DFT results

1. amorphous InGaZnO4 of low density (5.24 g/cm³), O atom (bonded to 1 In and 2 Ga; 3.21 Å from the defect) at interstitial H (charge -1; as H on metal; nearest metals Zn at 1.7 Å, Zn at 1.8 Å, Zn at 2.9 Å, In at 3.0 Å and Ga at 3.6 Å): LAK on r2SCAN geometries (remark: such values missed their lab check; a learned potential made the glass; usually not the lowest form at this charge; includes a lasting rearrangement of the glass) ¹⁷O quadrupolar coupling constant C_Q 5.81 MHz